At the MACE-MPA-0+D3(BJ) (machine-learned potential) level, Sn2GeSiO8 [Cmmm] (-3% uniaxial strain along [010]) shows an energy relative to the unstrained cell of 13.39 meV/atom and a uniaxial stress, positive in tension of -14.34 GPa. At the PET-OMat-S (machine-learned potential) level, TiTa2W2C5 [Imm2] shows an energy of formation of -0.37 eV per atom.